First-principles data

crystal	system	functional	remark	result
single Ir adatom at a B-type step on Ir(111) with Bi in every other edge site	-	PBEsol	the adatom is metastable, as it's lower once it enters or rearranges the surface; the added element's arrangement is assumed	adatom energy at the step bottom relative to the terrace -1.018 eV
amorphous Al2O3 with 7.2 OH per nm²	reaction C6H6N* + H2O → aniline + OH* at a full inhibitor layer of aniline (bound by aniline + OH* → C6H6N* + H2O; 4.5 per nm²), 1.11 nm² cell	ωB97M-V//r2SCAN+rVV10	r2SCAN+rVV10 missed its lab check on layers' densities and losses; one patch of a glass that a learned potential made; the slab has a lower form	ΔE<sub>r</sub> for forming the adsorbed products from the non-interacting reactants -0.68 eV; energy of the separated products relative to the separated reactants 0.00 eV; product desorption energy 0.68 eV
orthorhombic-phase (100) Hf<sub>0.5</sub>Zr<sub>0.5</sub>O<sub>2</sub> on top of a-Al<sub>2</sub>O<sub>3</sub>	O atom (bonded to 3 Al at 1.75 to 1.97 Å; 2.4 Å from the defect's centre; 2.4 Å into the amorphous Al2O3 from the interface) at interstitial H (charge -1; 2.3 Å into the amorphous Al2O3 from the interface) in a stack	HSE06	one small model of the interface; the alloy is an ordered stand-in; includes a wider rearrangement of the stack; atoms move off their sites	ground-state IAO charge of O -0.91 e
H/Si(111) at 1 ML coverage (one H atop each surface Si)	band of the skeletal bend at N bonded to two C and Hf (mixed with the skeletal bend at Hf bonded to three N and Si; 3 modes per cell) at the reacting site after the step Si-H* + Hf(NEtMe)4 → Si-Hf(NEtMe)3* + HNEtMe, 1.2 nm² per periodic cell	r2SCAN+rVV10	the product may have lower forms	intensity-weighted centroid of the harmonic frequencies 421 1/cm; harmonic wavenumber with deuterium substituted for hydrogen 373 1/cm